Simulation summary

formula  case  functional  remark  oxygen-17 quadrupolar coupling C_Q [MHz]
a-In–Ga–Zn–O with cation ratio In:Ga:Zn = 1:3:2  O atom (bonded to 1 In, 1 Ga and 2 Zn; 3.16 Å from the defect) at interstitial H (charge -1; as H on metal; nearest metals Ga at 1.6 Å, Zn at 1.8 Å, Ga at 3.1 Å, In at 3.2 Å and Ga at 3.3 Å)  HSE06 on r2SCAN geometries  such values missed their lab check; a learned potential made the glass; usually not the lowest form at this charge  -2.29